* trigonal GeHfO4 (P312): MACE-MPA-0+D3(BJ) (machine-learned potential) (remark: doubtful: it relaxed to a cell whose proportions differ from the given one's by over 8%) formation energy -2.6 eV per atom
* rhombohedral Ga2Sc2YN5 (R-3m): PBEsol formation energy -1.2 eV per atom